Calculated properties

rev-vdW-DF2 predicts that CH2CHCHC adsorbed on Al-terminated Al3Ti(110) has a d_min(C–Al), adsorbate C to surface Al of 1.93 Å, a d_min(C–Ti), adsorbate C to surface Ti of 2.21 Å, a maximum C–C bond distance in the adsorbate of 1.43 Å and a longest C–H bond in the adsorbed species of 1.10 Å.
ωB97M-V/SMD//B3LYP-D4 predicts that the second intermediate in the aqueous cleavage of the Si-O bond of SiH(OSiH3)2-OSiH3 (a cluster model of hydrogen silsesquioxane) by acid hydrolysis with H3O⁺ (3 further explicit waters, etchant at 1 mol/L, associative path; at this point: adduct) has a Si–O(leaving group) Wiberg bond index of 0.35, a partial charge on the central Si from IAO population analysis of 1.64 e and an IAO partial charge of the leaving oxygen atom of -0.84 e.
DFT-PBEsol gives a freestanding 1.87-nm-thick (111)-oriented thin film of AlCo [No. 221] (23 atomic planes, both outermost planes Al, [10-1] transport at 300 K) (remark: not checked against measurements) a ballistic conductance per width G/W at -0.2 eV relative to the Fermi level of 11.9 G₀/nm, a ballistic conductance per width G/W at -0.1 eV relative to the Fermi level of 11.5 G₀/nm, a ballistic conductance per width G/W at +0.1 eV relative to the Fermi level of 11.3 G₀/nm and a ballistic conductance per width G/W at +0.2 eV relative to the Fermi level of 10.8 G₀/nm.
scalar-relativistic r2SCAN predicts that a free pair of neutral iodine and tungsten atoms (lowest electronic state found, interaction energy divided by the bare nuclear Coulomb repulsion) (remark: not checked against measurements) has an interatomic screening function at 0.4 Å separation of 0.0598, an interatomic screening function at 0.45 Å separation of 0.0466, an interatomic screening function at 0.5 Å separation of 0.0370, an interatomic screening function at 0.6 Å separation of 0.0244, an interatomic screening function at 0.7 Å separation of 0.0163 and an interatomic screening function at 0.8 Å separation of 0.0111.